Simulation summary

[PBE0-D3(BJ)//ωB97X-D3(BJ)] FeBr⁺ formation from gas-phase FeBr2 (e⁻ + FeBr2 → FeBr⁺ + Br + 2e⁻) (remark: not checked against measurements): thermodynamic threshold (T = 0 K) = 11.88 eV
[PBE0-D3(BJ)//ωB97X-D3(BJ)] the gas-phase dissociative electron attachment e⁻ + TaCl4(OSiH3) → TaCl3(OSiH3)⁻ + Cl (remark: not checked against measurements): thermodynamic threshold (T = 0 K) = 2.32 eV